DFT results

formula; space group; case; theory; remark; magnetic moment [μB per atom]
antifluorite K2ReBr6; Fm-3m; -1.2% biaxial strain in the (001) plane; DFT (PBE); not the ground state; 0.33
VWS2Se2; P3m1; fixed WMoS2Se2 cell; PBE+D3(BJ); -; 0.14